[HSE06 hybrid DFT] Sc4TiTe3 (Pm-3m, cubic): density of states N(E) averaged over approximately E_F ± 0.2 eV = 0.634 states/eV per atom, spin polarization near E_F = -4.24 %
[optB88-vdW] ordered AgCdIn0.5Ga0.5 (Pm, monoclinic): density of states N(E) averaged over approximately E_F ± 0.2 eV = 0.304 states/eV per atom
[r2SCAN meta-GGA] Co2Fe3Sn3 (Pmmm, orthorhombic): density of states N(E) averaged over approximately E_F ± 0.2 eV = 0.686 states/eV per atom, spin polarization near E_F = -51.64 %, largest local magnetic moment (spin contribution) = 2.966 Bohr magnetons
[HISS] Ta2Se3 (P21/m), -1.5% biaxial strain in the (100) plane: density of states N(E) averaged over approximately E_F ± 0.2 eV = 0.256 states/eV per atom, strain energy = 5.557 meV atom⁻¹, mean in-plane stress σ_∥ (positive = tensile) = -2.732 GPa
[LDA (VWN)] Pd2Zn3 (P-3m1, trigonal), +1% biaxial strain parallel to (0001): density of states N(E) averaged over approximately E_F ± 0.2 eV = 0.366 states/eV per atom
[HSE06 hybrid DFT] FeCu7 (Fm-3m, cubic) (remark: not the ground state): density of states N(E) averaged over approximately E_F ± 0.2 eV = 0.649 states/eV per atom, spin polarization near E_F = -61.03 %, largest local magnetic moment (spin contribution) = 3.412 Bohr magnetons
[WC] Co5Al4Ge (P4/mmm, tetragonal): density of states N(E) averaged over approximately E_F ± 0.2 eV = 0.482 states/eV per atom, spin polarization near E_F = 34.43 %, largest local magnetic moment (spin contribution) = 0.549 Bohr magnetons
[DFT-LDA] fluorite-type AuIn2, +1.5% axial strain along [111] at fixed cross-section: density of states N(E) averaged over approximately E_F ± 0.2 eV = 0.344 states/eV per atom, ⟨v_F⟩ = 11.67 10⁵ m/s